According to TASK on r2SCAN geometries, InGaZnO$_4$ (space group R3m) doped with 1.4×10²¹ cm⁻³ W on 11.1% of the Zn sites (Ga and Zn on separate crystal planes, periodically arranged neutral dopants, cell fixed to the undoped r2SCAN one, site point group m, spin-orbit interaction omitted) (remark: not checked against measurements) has a computed mean energy of the majority-spin W d level in the gap (above the valence band edge) of 2.47 eV, a computed bottom of the majority-spin W d level in the gap (above the valence band edge) of 2.44 eV, a computed top of the majority-spin W d level in the gap (above the valence band edge) of 2.50 eV, a filling of the majority-spin W d level in the gap of 100 % and a share on W of the majority-spin W d level in the gap of 71 %.
At the HISS level, O-vacancy defect near the interface of an amorphous Al$_2$O$_3$ film on amorphous SiO$_2$ (2.1 Å into the amorphous Al2O3 from interface 1, total charge +1, reaction: H in the O vacancy → the vacancy + H on a nearby anion) (remark: one path at one site in one model; not checked against measurements) shows a forward barrier of 3.25 eV.
At the DFT-r2SCAN level, a Ga atom (bonded to 4 O; 3.15 Å from the defect) at an O vacancy (charge +2; the missing O was bonded to 2 In and 2 Ga; nearest metals Ga at 2.0 Å, In at 2.4 Å, In at 3.0 Å, Ga at 3.1 Å and In at 3.3 Å) in amorphous indium gallium oxide with an atomic In:Ga ratio of 1:5 (remark: such values missed their lab check; a learned potential made the glass; includes a lasting rearrangement of the glass; the sign means little, as η is near 1) shows a quadrupole coupling C_Q of ⁷¹Ga of 8.0 MHz and a field-gradient asymmetry η of 0.90.
At the B3LYP-D4/C-PCM level, the second TS in the aqueous Si-N bond-breaking reaction between HF and the Si(OH)$_3$-NHCH$_3$ cluster model of SiCN (3 further explicit waters, etchant at 1 mol/L, associative path; at this point: Si-N breaks) shows a Si-N distance (bond to the leaving group) of 2.821 Å and a magnitude of the imaginary frequency of 90 cm-1.